Task: estimate the mBEEF result for CrRh$_{3}$ (0001) in P6$_{3}$/mmc (6.3 Å thick) (remark: doubtful).
Answer: net magnetization 0.21 Bohr magnetons per atom

Task: estimate the r2SCAN result for Fe2Co4Ni3Pd in P1.
Answer: net magnetization 1.53 Bohr magnetons per atom